Ca2RuIrGaSi (Pmm2) (+4.5% shear strain between [010] and [100]) was studied in PET-MAD-S 1.6 (machine-learned potential), where its energy relative to the unstrained cell equals 9.556 meV/atom and its shear stress equals 3.253 GPa.
ordered ZnS0.5Te0.5 (#156) (uniaxial [0001] strain of -1.5%) was studied in Stillinger-Weber (force field), where its energy relative to the unstrained cell equals 1.680 meV/atom and its uniaxial stress, positive in tension equals -1.465 GPa.
ordered In0.5Ga0.5S (#31) (uniaxial [010] strain of -2.4%) was studied in PET-OMat-S (machine-learned potential) (remark: doubtful: it relaxed to a cell whose proportions differ from the given one's by over 8%), where its energy relative to the unstrained cell equals 1.847 meV/atom and its uniaxial stress, positive in tension equals -0.891 GPa.
Mo3SSe4Te (#8) (biaxially strained by -3.6% in the (100) plane, cell otherwise fixed) was studied in GFN1-xTB (tight binding) (remark: doubtful: it relaxed to a cell whose proportions differ from the given one's by over 8%), where its energy relative to the unstrained cell equals 25.11 meV/atom and its mean in-plane stress, positive in tension equals -6.406 GPa.
MgHgZnSe3 (#156) (biaxially strained by -3% in the (11-20) plane, cell otherwise fixed) was studied in AM05, where its energy relative to the unstrained cell equals 18.28 meV/atom and its mean in-plane stress, positive in tension equals -3.880 GPa.
Sr3Bi2Se6 (#166) (uniaxial [1-100] strain of -1%) was studied in MACE-MPA-0+D3(BJ) (machine-learned potential), where its energy relative to the unstrained cell equals 0.512 meV/atom and its uniaxial stress, positive in tension equals -0.556 GPa.
Within DFT (LDA), MgCdTe2 (P-4m2) (+1.5% biaxial strain in the (001) plane) is found to have an energy relative to the unstrained cell of 1.796 meV/atom and a mean in-plane stress, positive in tension of 0.583 GPa.
TaP (#109) (ε = -2.4% along [110], all other strain components zero) was studied in revTPSS, where its energy relative to the unstrained cell equals 14.74 meV/atom and its uniaxial stress, positive in tension equals -12.98 GPa.
2H-ScCuO2 (uniaxial [0001] strain of +2%) was studied in rigid-ion Morse (force field), where its energy relative to the unstrained cell equals 7.167 meV/atom and its uniaxial stress, positive in tension equals 8.879 GPa.
K2MgGeSe4 (I-42m) (+3.6% biaxial strain in the (110) plane) was studied in DFT (LDA), where its energy relative to the unstrained cell equals 12.02 meV/atom and its mean in-plane stress, positive in tension equals 2.012 GPa.
rhombohedral Sb2Te3 (R-3m) (-0.8% uniaxial strain along [1-100]) was studied in DFT (LDA), where its energy relative to the unstrained cell equals 0.350 meV/atom and its uniaxial stress, positive in tension equals -0.450 GPa.
rhombohedral BN (+2% isotropic strain within the (0001) plane) was studied in GFN1-xTB (tight binding), where its energy relative to the unstrained cell equals 23.42 meV/atom and its mean in-plane stress, positive in tension equals 19.41 GPa.
Within PET-OMat-S (machine-learned potential), GaO (Immm) (+1.5% biaxial strain in the (001) plane) is found to have an energy relative to the unstrained cell of 4.306 meV/atom and a mean in-plane stress, positive in tension of 3.189 GPa.
wurtzite MgTe (#186) (+1.5% isotropic strain within the (0001) plane) was studied in DFT-r2SCAN, where its energy relative to the unstrained cell equals 3.115 meV/atom and its mean in-plane stress, positive in tension equals 0.975 GPa.
Within PET-MAD-S 1.6 (machine-learned potential), ZrAuCu4 (#216) (+1.6% isotropic strain within the (111) plane) is found to have an energy relative to the unstrained cell of 5.379 meV/atom and a mean in-plane stress, positive in tension of 3.800 GPa.
WSTe (#164) (+0.8% isotropic strain within the (0001) plane) was studied in r2SCAN+D3(BJ), where its energy relative to the unstrained cell equals 1.800 meV/atom and its mean in-plane stress, positive in tension equals 1.724 GPa.
Ag2ZrCl6 (#148) (-1% isotropic strain within the (0001) plane) was studied in DFT (LDA), where its energy relative to the unstrained cell equals 0.634 meV/atom and its mean in-plane stress, positive in tension equals -0.462 GPa.
AgCu2I4 (#111) (+1.2% isotropic strain within the (001) plane) was studied in DFT-HSE06, where its energy relative to the unstrained cell equals 0.294 meV/atom and its mean in-plane stress, positive in tension equals 0.215 GPa.
GeSi2 (#164) (biaxially strained by +3% in the (0001) plane, cell otherwise fixed) was studied in DFT-PBEsol, where its energy relative to the unstrained cell equals 23.59 meV/atom and its mean in-plane stress, positive in tension equals 5.719 GPa.
ordered In0.4Ga0.2Al0.4P (#119) (+2.25% shear, axes [110] and [001]) was studied in MACE-MPA-0 (machine-learned potential), where its energy relative to the unstrained cell equals 1.824 meV/atom and its shear stress equals 1.129 GPa.
Within MACE-MPA-0+D3(BJ) (machine-learned potential), MgBeZnSe3 (#156) (+1.2% shear, axes [1-100] and [0001]) is found to have an energy relative to the unstrained cell of 0.168 meV/atom and a shear stress of 0.203 GPa.
Within DFT-HSE06, ordered In0.4Ga0.6As0.8Sb0.2 (#160) (-1% isotropic strain within the (0001) plane) is found to have an energy relative to the unstrained cell of 2.141 meV/atom and a mean in-plane stress, positive in tension of -1.329 GPa.
Ag3SO4F (#215) (uniaxial [110] strain of -2%) was studied in SevenNet-l3i5 (machine-learned potential), where its energy relative to the unstrained cell equals 0.305 meV/atom and its uniaxial stress, positive in tension equals -0.348 GPa.
ordered Cd0.8Zn0.2S0.2Te0.8 (#160) (-1.5% isotropic strain within the (11-20) plane) was studied in PET-MAD-S 1.6 (machine-learned potential), where its energy relative to the unstrained cell equals 3.311 meV/atom and its mean in-plane stress, positive in tension equals -1.083 GPa.